| formula | symmetry | case | functional | remark | ionization energy [eV] |
|---|---|---|---|---|---|
| Ga2SnI6 | R3 | sheet, 4 layers | rVV10 | - | 5.86 |
| CaAl$_2$Se$_4$(100) surface | I422 | 14.9 Å thick | mTASK | - | 6.63 |
| 1T-SnSSe | - | 2D sheet, 3-layer slab | r2SCAN+D3(BJ) | doubtful | 6.68 |
| silver tetrathioarsenate(100) surface | Pmn2$_1$ | 3.9 Å thick | r2SCAN | - | 5.68 |